First-principles data

Zn-Ta co-doped wurtzite AlN with 4.17% Zn and 2.08% Ta on the cation sites (stress-free, one quasi-random Al45Zn2TaN48 cell, uniform polarization reversal through the layered hexagonal structure) was studied in r2SCAN+rVV10, where its volume per cation at the transition state equals 19.85 Å3, its ratio of lattice constants c/a at the transition state equals 1.300 and its computed electronic band gap (at the transition state) equals 2.5 eV.
Within r2SCAN+rVV10, w-Al0.75Sc0.25N:La with La at 8.33% of cation sites ((0001) film at -2% biaxial strain, one quasi-random Al32Sc12La4N48 cell) is found to have a volume per cation of 23.40 Å3, a c/a of 1.610, an internal parameter u averaged over the cell of 0.3843 and a mean in-plane stress (tensile positive) of -6.3 GPa.